[PBE] W3Mo (R-3m): lattice constant a = 8.976 Å, lattice constant c = 2.757 Å, density = 16.77 g/cm³, mean distance to the nearest neighbour = 2.749 Å, shortest distance between two atoms = 2.749 Å
[PBE] indium monophosphide (InP) (No. 194), (10-10) facet, t_film = 6.7 Å: mean distance to the nearest neighbour = 2.742 Å, distance between the film's outermost nuclei = 5.563 Å, shortest distance between two atoms = 2.740 Å